Simulation summary

1. chalcopyrite cadmium silicon diphosphide: DFT-r2SCAN static εr 12.1
2. PbZrF6 (Cmme): DFT-r2SCAN (remark: has imaginary modes) static εr 18.2
3. CuF6Fe (R-3): r2SCAN+U and HSE06 static εr 7.7
4. AuBaBiCa (F-43m): r2SCAN and r2SCAN+rVV10 static εr 36.3